Simulation summary

Ni7V2O11 in Cm was studied in r²SCAN+U, where its density ρ equals 5.86 g/cm^3 and its signed distance to the hull of all other phases (positive above) equals 56 meV/atom.